silicon dioxide (#8), aluminum incorporated on the silicon sublattice / the study of a defect in HSE06 (with r²SCAN's lattice and size correction) / defect's acceptor level by HSE06, above the valence-band top 1.66 eV / defect's deepest level by HSE06, from the nearer band edge 1.66 eV
Bi2Mg4O9 (P-3c1), interstitial H / the study of a defect in HSE06 (with r²SCAN+rVV10's lattice and size correction) / defect's acceptor level by HSE06, above the valence-band top 2.96 eV / defect's deepest level by HSE06, from the nearer band edge 0.50 eV / interstitial hydrogen's donor level below the conduction-band bottom, by HSE06 0.50 eV / formation energy of interstitial H⁺ at the valence-band top, from H2 gas, by HSE06 -2.22 eV
Ta<sub>3</sub>HoO<sub>9</sub> (#11), hydrogen interstitial / the study of a defect in HSE06 (with r²SCAN's lattice and size correction) (remark: 4f levels left out) / defect's acceptor level by HSE06, above the valence-band top 4.50 eV / defect's deepest level by HSE06, from the nearer band edge 0.45 eV / interstitial hydrogen's donor level below the conduction-band bottom, by HSE06 0.45 eV / formation energy of interstitial H⁺ at the valence-band top, from H2 gas, by HSE06 -3.27 eV
ZnBe2Se3 (Cc), Al on Be's site / the study of a defect in HSE06 (with r²SCAN's lattice and size correction) / defect's acceptor level by HSE06, above the valence-band top 3.13 eV / defect's deepest level by HSE06, from the nearer band edge 0.39 eV / Al's donor level below the conduction-band bottom, by HSE06 0.39 eV
tin sesquioxide (#148), vanadium incorporated on the tin sublattice / the study of a defect in HSE06 (with r²SCAN+rVV10's lattice and size correction) / defect's acceptor level by HSE06, above the valence-band top 0.96 eV / defect's deepest level by HSE06, from the nearer band edge 0.96 eV
SnGe3O8 (Immm), Al on Sn's site / the study of a defect in HSE06 (with r²SCAN's lattice and size correction) / defect's acceptor level by HSE06, above the valence-band top 0.60 eV / defect's deepest level by HSE06, from the nearer band edge 0.60 eV
AlCdSbS (#160), chromium incorporated on the cadmium sublattice / the study of a defect in HSE06 (with r²SCAN+rVV10's lattice and size correction) / defect's acceptor level by HSE06, above the valence-band top 0.88 eV / defect's deepest level by HSE06, from the nearer band edge 0.21 eV
ordered GeSe<sub>0.25</sub>S<sub>0.75</sub> (#2), ruthenium incorporated on the germanium sublattice / the study of a defect in HSE06 (with r²SCAN+rVV10's lattice and size correction) / defect's acceptor level by HSE06, above the valence-band top 1.16 eV / defect's deepest level by HSE06, from the nearer band edge 0.48 eV
ordered Ba<sub>0.5</sub>Sr<sub>0.5</sub>TiO<sub>3</sub> (#107), barium antisite on the titanium site / the study of a defect in HSE06 (with r²SCAN's lattice and size correction) / defect's acceptor level by HSE06, above the valence-band top 1.47 eV / defect's deepest level by HSE06, from the nearer band edge 1.47 eV
VBi<sub>3</sub>O<sub>7</sub> (#2), hydrogen interstitial / the study of a defect in HSE06 (with r²SCAN's lattice and size correction) / defect's acceptor level by HSE06, above the valence-band top 3.18 eV / defect's deepest level by HSE06, from the nearer band edge 1.25 eV / interstitial hydrogen's donor level below the conduction-band bottom, by HSE06 1.25 eV / formation energy of interstitial H⁺ at the valence-band top, from H2 gas, by HSE06 -1.87 eV
Bi2Ge2S5 (P-3m1), interstitial S / the study of a defect in HSE06 (in r²SCAN+rVV10's lattice) / defect's acceptor level by HSE06, above the valence-band top 0.26 eV / defect's deepest level by HSE06, from the nearer band edge 0.26 eV
ordered Mg<sub>0.5</sub>Zn<sub>0.5</sub>Se (#31), copper incorporated on the zinc sublattice / the study of a defect in HSE06 (with r²SCAN+rVV10's lattice and size correction) / defect's acceptor level by HSE06, above the valence-band top 1.02 eV / defect's deepest level by HSE06, from the nearer band edge 1.02 eV
ScInTe3 (Cmc21), Mn on In's site / the study of a defect in HSE06 (with r²SCAN+rVV10's lattice and size correction) / defect's acceptor level by HSE06, above the valence-band top 0.02 eV / defect's deepest level by HSE06, from the nearer band edge 0.02 eV
2H-molybdenum disulphide, lithium incorporated on the molybdenum sublattice / the study of a defect in HSE06 (in r²SCAN+rVV10's lattice) / defect's acceptor level by HSE06, above the valence-band top 0.25 eV / defect's deepest level by HSE06, from the nearer band edge 0.44 eV
ordered BeGeAs<sub>1.5</sub>P<sub>0.5</sub> (#5), titanium incorporated on the germanium sublattice / the study of a defect in HSE06 (with r²SCAN's lattice and size correction) / defect's acceptor level by HSE06, above the valence-band top 0.77 eV / defect's deepest level by HSE06, from the nearer band edge 0.55 eV
LSO (lutetium oxyorthosilicate), zirconium incorporated on the lutetium sublattice / the study of a defect in HSE06 (with r²SCAN's lattice and size correction) / defect's acceptor level by HSE06, above the valence-band top 6.18 eV / defect's deepest level by HSE06, from the nearer band edge 0.88 eV / dopant donor level below the conduction-band bottom, by HSE06 0.88 eV
scandium(III) telluride (#70), sodium incorporated on the scandium sublattice / a hydrogen-like model (on r²SCAN+rVV10's band mass) (remark: a hydrogen-like estimate) / defect's acceptor level by HSE06, above the valence-band top 0.01 eV / defect's deepest level by HSE06, from the nearer band edge 0.03 eV
beta-tin monoselenide (#63), tin-site vacancy / a hydrogen-like model (on r²SCAN+rVV10's band mass) (remark: a hydrogen-like estimate) / defect's acceptor level by HSE06, above the valence-band top 0.00 eV / defect's deepest level by HSE06, from the nearer band edge 0.00 eV
Cu<sub>2</sub>AgAsS<sub>4</sub> (#121), copper-site vacancy / a hydrogen-like model (on r²SCAN's band mass) (remark: a hydrogen-like estimate) / defect's acceptor level by HSE06, above the valence-band top 0.04 eV / defect's deepest level by HSE06, from the nearer band edge 0.04 eV
GaBe<sub>2</sub>CuTe<sub>4</sub> (#121), zinc incorporated on the gallium sublattice / the study of a defect in HSE06 (with r²SCAN's lattice and size correction) / defect's acceptor level by HSE06, above the valence-band top 0.22 eV / defect's deepest level by HSE06, from the nearer band edge 0.22 eV
(C<sub>4</sub>H<sub>4</sub>N<sub>2</sub>)(C<sub>2</sub>I<sub>2</sub>) (#2), oxygen incorporated on the nitrogen sublattice / the study of a defect in HSE06 (with r²SCAN+rVV10's lattice and size correction) / defect's acceptor level by HSE06, above the valence-band top 3.43 eV / defect's deepest level by HSE06, from the nearer band edge 0.61 eV / dopant donor level below the conduction-band bottom, by HSE06 2.83 eV
ordered LiTa<sub>0.5</sub>Nb<sub>0.5</sub>O<sub>3</sub> (#146), hydrogen interstitial / the study of a defect in HSE06 (with r²SCAN's lattice and size correction) / defect's acceptor level by HSE06, above the valence-band top 4.72 eV / defect's deepest level by HSE06, from the nearer band edge 0.84 eV / interstitial hydrogen's donor level below the conduction-band bottom, by HSE06 0.84 eV / formation energy of interstitial H⁺ at the valence-band top, from H2 gas, by HSE06 -2.67 eV
tetragonal BiOCl (P4/nmm), Po on Bi's site / the study of a defect in HSE06 (with r²SCAN+rVV10's lattice and size correction) / defect's acceptor level by HSE06, above the valence-band top 3.50 eV / defect's deepest level by HSE06, from the nearer band edge 0.06 eV / dopant donor level below the conduction-band bottom, by HSE06 0.06 eV
MgCdS2 (P-4m2), Ag on Cd's site / the study of a defect in HSE06 (with r²SCAN's lattice and size correction) / defect's acceptor level by HSE06, above the valence-band top 0.90 eV / defect's deepest level by HSE06, from the nearer band edge 0.90 eV